First-principles data

## bare Mo(110) surface, O atom (bonded to C and Ti) of intact adsorbed Ti(OiPr)4, adsorption density 0.65 nm⁻²
r2SCAN ΔSCF on r2SCAN+rVV10 geometries results
remark: not checked against measurements
initial-state part of the O 1s shift (relative to O bonded to C and Ti in gaseous Ti(OiPr)4, after adding the adsorbate-free surface's work function): 1.84 eV

## (0001) face of hexagonal-phase La2O3 after hydroxylation, with OH at an areal density of 10.0 nm⁻², surface O atom (bonded to 5 La; 3.3 Å below the adsorbate-free surface's top heavy atom) beside the adsorbed product of the step O-AlCl2* + H2O → O-AlCl(OH)* + HCl (earlier: AlCl3 monomer binds at O-H and loses Cl as HCl), adsorption density 0.83 nm⁻²
r2SCAN ΔSCF on r2SCAN+rVV10 geometries results
remark: its lab check passed, but had no case like this; one of several forms of this termination; the surface is metastable, as it has a lower form; the substrate's O line converged slowly; the product may have lower forms
initial-state part of the O 1s shift (relative to the substrate's own line): -0.30 eV

## Al2O3 on the As-terminated (001) face of In0.5Ga0.5As, added O atom (bonded to 1 H at 0.96 Å and 2 Al at 1.84 to 2.05 Å; 0.7 Å into the amorphous Al2O3 from the interface) at an As dangling bond (backed by one Al, one Ga and one In) with added OH (charge -1; spin moment 1 μB; 0.1 Å into the In0.5Ga0.5As from the interface) in a stack
PBEsol ΔSCF on HSE06 geometries results
remark: atoms' shifts narrowly missed their lab check; one small model of the interface; the alloy is an ordered stand-in; the passivant doesn't stay bonded at the defect; the defect has rebonded away from its first site
initial-state part of the O 1s shift (relative to the mean line inside the amorphous Al2O3 without the defect): -0.17 eV
final-state (screening) part of the O 1s shift (relative to the mean line inside the amorphous Al2O3 without the defect): -0.23 eV